Calculated properties

According to DFT (r2SCAN), a Ni3Te2(010) slab (space group #11) (slab thickness = 3.7 Å) has a density of states within about 0.2 eV of the Fermi level of 0.700 states/eV per atom.